Calculated properties

Crystal & Symmetry & Functional & Vertex-corrected QSGW direct band gap [eV] \\
\hline
CoRhS3 & R-3 & QSGW with the vertex & 0.52 \\